First-principles data

rev-vdW-DF2 on r2SCAN+rVV10 geometries run on lone iron atom on a free-standing one-layer 1H-WSe2 membrane with one vacant Se column (two Se atoms missing) (remark: the same calculation in r2SCAN+rVV10 missed its lab check) finished: binding energy at the most stable site, relative to the free atom (positive = bound) = 3.51 eV, transition-state energy for penetration relative to the free atom = -1.96 eV, energy at the most stable site relative to an adatom on the pristine sheet = -1.98 eV, energy difference between the penetration transition state and an adatom on the pristine sheet, positive if the transition state is higher = -0.42 eV